[MACE-MPA-0 (machine-learned potential)] trigonal PdPtS₂ (P3̄m1) (remark: doubtful: the cell is unstable against strain in DFT): elastic modulus C11 = 48.68 GPa, elastic modulus C12 = 125.5 GPa, elastic modulus C13 = 102.9 GPa, elastic modulus C33 = 152.3 GPa, elastic modulus C44 = -20.13 GPa
[DFT (r2SCAN)] monoclinic Si₄GeSn₃ (Cm), under uniaxial strain of -1% in the [100] direction (remark: doubtful: the gap is so narrow that the bands may be crossed or inverted): calculated band gap = 0.03 eV